DFT results

According to transition-state theory on optB88-vdW//r²SCAN+rVV10 (no better than guessing on published processes), the initial uptake of bis(hexafluoroacetylacetonato)copper with no inhibitor on bare Cu(111) vs. methylated a-SiO₂ as a SiOCH model (2.8 nm⁻² Si-CH₃, 1.4 nm⁻² OH) (precursor partial pressure 10 Pa) (remark: r2SCAN+rVV10 missed its lab check on sticking probabilities; first steps on ideal surfaces, not a film's selectivity; one patch of a glass that a learned potential made; the slab may have a lower form; this approach missed its lab check on selectivity; uptake on Cu(111) may be too high) has a log10 of the ratio of the uptake rate on Cu(111) to that on SiOCH at 250 °C of 4.8.